DFT results

| formula | symmetry | system | theory | result |
|---|---|---|---|---|
| Nb2Se | C2/m, monoclinic | - | PBEsol | density 8.07 g/cm³; energy above competing phases -4 meV/atom; states at Fermi level 0.54 per eV per atom |
| ZrGe2O6 | Pbcn, orthorhombic | - | HSE06 | theoretical least direct gap 4.91 eV |
| Ag8NiSn3Te4S8 | Cm, monoclinic | - | HSE06 | theoretical band gap 0.00 eV |
| Zr2TaC3 | I4/mmm, tetragonal | dilute Br dopant | r²SCAN | heat of solution of Br on C's site 1.88 eV; heat of solution of Br on C's site at saturation 3.95 eV; change of volume by one atom of Br on C's site 16.1 Å³ |
| InGaAsP | R3m, rhombohedral | - | DD-RSH-CAM with spin-orbit coupling | theoretical excess of the least direct gap over the band gap by DD-RSH-CAM 0.00 eV |
| K2ZnO2 | Ibam | - | HSE06 | theoretical band gap 3.71 eV |
| zirconium tritelluride (ZrTe3) | P21/m, monoclinic | (001)-oriented surface | r²SCAN | adsorption energy of H by r2SCAN 0.75 eV |
| BaSnAs2 | I4/mcm, tetragonal | - | r2SCAN+rVV10 | elongation of the equilibrium shape 1.11; flatness of the equilibrium shape 1; share of the equilibrium shape on its main form of face 44 %; mean surface energy of the equilibrium shape 0.655 J/m²; formation energy of a 5 nm particle -0.654 eV per atom; sphericity of the equilibrium shape 0.97 |